* vacant O site with SH introduced, near the interface of amorphous HfO₂ on amorphous In₂O₃, 0.6 Å into the a-In₂O₃ from interface 1: hybrid DFT (HSE06) (remark: one site in one model; shallow levels aren't counted; the passivant doesn't stay bonded at the defect; includes a wider rearrangement of the stack) equilibrium charge state for EF = E_VBM of a-In₂O₃ 3 e, most stable charge state when EF lies at the CBM of a-In₂O₃ 1 e